With MACE-MPA-0 (machine-learned potential), we obtain for a (100)-oriented ordered Hf0.5Zr0.5O2 surface in Pmmn (3.6 Å film) a surface energy γ of 0.8 J/m2.

Calculations on a (001)-oriented CdAs surface in Pbca (8.0 Å film) with DFT-LDA yield a surface energy γ of 0.5 J/m2.